With HSE06 on r2SCAN geometries, we obtain for an In atom (bonded to 5 O at 2.08 to 2.18 Å) in amorphous InGaZnO4 with a low mass density of 4.75 g cm⁻³ (defect-free, melt-quenched sample 8) (remark: such values missed their lab check, which had only other elements; a learned potential made the glass) a nuclear quadrupole interaction constant C_Q(¹¹⁵In) of -157 MHz.